First-principles data

According to HSE, rhombohedral NiZrO3 (R-3) has a mass density of 5.774 g/cm^3, a nearest-neighbor distance averaged over all atoms of 2.037 Å, an a of 5.317 Å, a length of lattice vector c of 13.95 Å and a mean interatomic distance between zirconium and its 6 nearest neighbouring atoms of 2.108 Å.
At the r²SCAN level, trigonal Fe7Al2 (P-3m1) (ε_biax = +1.2% in the (0001) plane) shows an a of 4.145 Å, a length of lattice vector c of 7.429 Å, a mass density of 6.683 g/cm^3, a nearest-neighbor distance averaged over all atoms of 2.437 Å, a distance from iron to the closest atom in its first coordination shell of 2.389 Å and a longest Fe–X distance (X = first-shell neighbor) of 2.937 Å.
At the HISS level, CdZnSn2O6 (R3) shows a theoretical minimum vertical band gap of 4.344 eV.
According to r2SCAN+SOC, monoclinic Pd2Pt2Ge (Pm) has a mean atomic volume of 15.9 Å³/atom.